First-principles data

GGA-PBEsol predicts that a (010) slab of ScZrZn2 (~14 Å thick ({110} of the parent cubic lattice), outermost Sc replaced by Lu) has a N(E) within ~0.2 eV of EF of 0.837 states/eV per atom.

HSE predicts that a Sr substitutional on Ba (Sr(Ba)) (9-fold site) in Ba4Hf3O10 (space group I4/mmm) (1 out of 8) has an energy of substitution of 0.09 eV.

r²SCAN gives a neutral Sn-on-Ge antisite defect (Sn(Ge)) (next to 3 Ge and 1 Sn) in ordered Sn0.25Si0.25Ge0.5 (space group Pm) (supercell of 32 atoms) a calculated E_LUMO − E_HOMO of 0.000 eV.

rev-vdW-DF2 predicts that the (10-11) surface of Nb4Rh (space group R-3m) (film 11.4 angstroms in thickness) has a vacuum work function of 3.89 eV.

vdW-DF3-opt2 gives an In substitutional on Sn (In(Sn)) (site 2 of 5) in Sn5Ge8Si (space group Cm) (1 out of 15) an energy of substitution of 0.31 eV.

HSE gives a S substitutional on O (S(O)) in SrAgO2 (space group P4/mmm) (1 out of 16) (remark: doubtful: it includes the strain energy of another functional's geometry) an energy of substitution of 1.74 eV.

GGA-PBEsol predicts that the (11-20) surface of CoPdNi2 (space group P3m1) (film 7.7 angstroms in thickness) has an average nearest-neighbor distance of 2.393 Å, a slab thickness between the outermost nuclei of 6.889 Å and a shortest nearest-neighbor distance of 2.328 Å.

GGA-PBEsol predicts that a Na substitutional on Ti (Na(Ti)) in D019 Ti3In (1 out of 18) has a N(E) within ~0.4 eV of EF of 1.270 states/eV per atom.

r²SCAN gives a neutral Pd monovacancy (V(Pd)) (next to 4 As and 8 Pd) in Pd2As (space group Cc) (supercell of 36 atoms) an average displacement of first-nearest-neighbor atoms away from the defect site of -0.114 Å and a maximum host-atom displacement of 0.327 Å.

r²SCAN gives the (001) surface of strontium tellurate (space group P2/c) (film 10.6 angstroms in thickness) an ionization energy of 6.49 eV.

MACE-MPA-0 (machine-learned potential) predicts that Pb6SSe5 (space group C2/m) has an average volume per atom of 29.7 Å³/atom.

PBEsol+U+SOC predicts that praseodymium aluminate (space group Pm-3m) has a maximum spin magnetic moment on a single atom of 1.860 μB and a largest absolute orbital contribution to an atom's magnetic moment of 2.356 μB.

r²SCAN gives an Au substitutional on Rh (Au(Rh)) in WMoIrRh (space group Pmmm) (1 out of 8) a N(E) within ~0.4 eV of EF of 0.520 states/eV per atom.

HSE gives the (001) surface of CaMg4Au2 (space group P4_2/mnm) (film 4.4 angstroms in thickness) a N(E) within ~0.2 eV of EF of 0.395 states/eV per atom.

r²SCAN gives Co5Se8 (space group I-4m2) an a-axis lattice constant of 6.936 Å and a c of 9.810 Å.

r²SCAN gives the (110) surface of Ta2MnFe (space group Fm-3m) (film 4.3 angstroms in thickness) a surface energy of 2.59 J/m2.